crystal; symmetry; theory; remark; calculated excess of the smallest direct bandgap over the fundamental bandgap at the DD-RSH-CAM level [eV]
Y2Hf2O5S2; I4/mmm; DD-RSH-CAM with spin-orbit coupling; -; 0.00
chalcopyrite LiGaTe2; I-42d; DD-RSH-CAM with spin-orbit coupling; -; 0.10
BiZn2O2(PO4); Pnma; DD-RSH-CAM with spin-orbit coupling; -; 0.00
ZnGeTeO6; P312; DD-RSH-CAM with spin-orbit coupling; -; 0.09
SnWO4; Pna2_1; DD-RSH-CAM with spin-orbit coupling; -; 0.01
chalcopyrite ZnSnP2; I-42d; DD-RSH-CAM with spin-orbit coupling; -; 0.00
AgCd2AlO4; I-42m; DD-RSH-CAM with spin-orbit coupling; -; 0.44
inverse spinel Zn2SnO4; Imma; DD-RSH-CAM with spin-orbit coupling; -; 0.00
CaHgO2; R-3m; DD-RSH-CAM with spin-orbit coupling; -; 0.44
BiAlTeCl4; I-4; DD-RSH-CAM with spin-orbit coupling; -; 0.02
AlGeSe3; P-31m; DD-RSH-CAM with spin-orbit coupling; -; 0.35
Er2Si4CN6; P2_1/c; DD-RSH-CAM; 4f levels left out; 0.02
Li2BaPbO4; I-42m; DD-RSH-CAM with spin-orbit coupling; -; 0.00
MgZn2Se3; Cmc2_1; DD-RSH-CAM with spin-orbit coupling; -; 0.00
RbNa2NbO4; I-42m; DD-RSH-CAM with spin-orbit coupling; -; 0.11
ilmenite MgTiO3; -; DD-RSH-CAM; -; 0.01